Calculated properties

According to HSE06, Ir2Pt (space group Cmcm) has a DOS near E_F (about ±0.2 eV) of 0.856 states/eV per atom.
According to r²SCAN+SOC, the (001) surface of Zr4TiC5 (space group I4/mmm) (11.5 Å thick film) has a DOS near E_F (about ±0.2 eV) of 0.141 states/eV per atom.
According to BEEF-vdW, the (110) surface of Hf2CuGe (space group P21/m) (9.0 Å film) has a DOS near E_F (about ±0.2 eV) of 1.103 states/eV per atom.
At the PBEsol level, the (110) surface of SrRh2SiGe (space group P4/nmm) (6.3 Å thick film) shows a DOS near E_F (about ±0.2 eV) of 0.604 states/eV per atom.